Simulation summary

- In<sub>2</sub>YKI<sub>2</sub>Cl<sub>4</sub> (P1): DFT-HSE06 mean nearest-neighbor distance d<sub>NN</sub>(I) 3.074 Å
- Au<sub>4</sub>S<sub>4</sub>I<sub>3</sub>Br (P1): r2SCAN+D3(BJ) mean nearest-neighbor distance d<sub>NN</sub>(I) 2.646 Å